Simulation summary

[PBEsol on HSE06 geometries] 2H-aluminium nitride, beryllium–vacancy complex (Be_{Al}–V_{N}), charge +1, spin 1/2, about Cs symmetry, nucleus: N with 4 Al at 1.85 to 1.91 Å, 1.85 Å from the atom with the most spin, mean of 2 alike: isotropic ¹⁴N hyperfine coupling a = 5.12 MHz, axial ¹⁴N hyperfine coupling b (A∥ = a + 2b) = 1.42 MHz, quadrupole coupling eQVzz/h of ¹⁴N = 0.48 MHz, net spin on the atom (in its Voronoi cell) = 0.028 electrons